First-principles data

DFT-r2SCAN gives TiMo7 [Im-3m] a bulk modulus K of 254 GPa. r2SCAN+U predicts that Tl2NiMn2O6 [R-3] has a bulk modulus K of 30 GPa. DFT-r2SCAN gives Tc2FeAl3 [Pmmm] a bulk modulus K of 163 GPa. DFT-r2SCAN predicts that CaTiGeO5 [C2/c] has a bulk modulus K of 123 GPa.